Computed values

compound  space group  functional  V/N [Å3/atom]
ScIn4Cl7  C2/m  r2SCAN+rVV10  28.5
Y5ZnGa2  I4/mcm  DFT-r2SCAN  26.1
ScIr2Sn2  Pmmn  DFT-r2SCAN  19.3
CuNb2Te4  C2/m  DFT-r2SCAN  23.9
La8Ru2C  C2/m  DFT-r2SCAN  30.9
CsPbErBr6  P312  r2SCAN+rVV10  41.2
Tl2ZrCl5F  I4mm  r2SCAN+rVV10  26.1
BaIrPdIn2  P4/nmm  DFT-r2SCAN  24.1